{"formula": "Rb2AuF", "sg": "R-3m", "xc": "PBEsol", "computed smallest direct gap [eV]": 2.515}
{"formula": "Ta2Ni", "sg": "Fmmm", "xc": "HSE06", "formation energy [eV per atom]": -0.1}
{"formula": "Zr2Ti2BiSb", "sg": "I4mm", "xc": "WC", "volume [Å³ per atom]": 21}
{"formula": "Pb3Ge2Se2Te3", "sg": "Imm2", "xc": "r2SCAN", "volume [Å³ per atom]": 31}
{"formula": "AlVO4", "sg": "P2/c", "xc": "BLYP", "computed band gap [eV]": 1.4}
{"formula": "ordered Mg0.2Cd0.8Te", "sg": "I-4m2", "xc": "HSE06", "computed band gap [eV]": 1.8}
{"formula": "NbCo2Cu", "sg": "P4/mmm", "xc": "LDA", "remark": "without LO-TO splitting", "highest zone-center phonon frequency [cm⁻¹]": 286}
{"formula": "AgCuBi", "sg": "F-43m", "xc": "PBEsol+D3(BJ)", "density of states within about 0.4 eV of the Fermi level [states/eV per atom]": 0.367}
{"formula": "FeRhCoSi", "sg": "F-43m", "case": "+2% uniaxial strain parallel to [001]", "xc": "r2SCAN", "remark": "without LO-TO splitting", "highest zone-center phonon frequency [cm⁻¹]": 292}
{"formula": "CuAl2Se4", "sg": "P-42m", "xc": "rev-vdW-DF2", "density of states within about 0.2 eV of the Fermi level [states/eV per atom]": 0.592}
{"formula": "MoS3", "sg": "Imma", "case": "under biaxial strain of -2% in the (001) plane", "xc": "CHGNet 0.3.0 (machine-learned potential)", "remark": "without LO-TO splitting", "highest zone-center phonon frequency [cm⁻¹]": 492}
{"formula": "TiPdAuIn", "sg": "F-43m", "xc": "PBEsol", "formation energy [eV per atom]": -0.5}
{"formula": "ZrGe", "sg": "P63/mmc", "xc": "LDA", "formation energy [eV per atom]": -0.6}
{"formula": "NaLi2Ta3O6", "sg": "Cm", "xc": "GAM", "formation energy [eV per atom]": -1.8}
{"formula": "LaRhPt", "sg": "Imma", "xc": "r2SCAN-L", "density of states within about 0.2 eV of the Fermi level [states/eV per atom]": 0.665}
{"formula": "ordered In0.75Ga0.25P0.5As0.5", "sg": "Amm2", "xc": "r2SCAN", "lowest optical phonon at the zone centre (negative if imaginary) [cm⁻¹]": 47.19}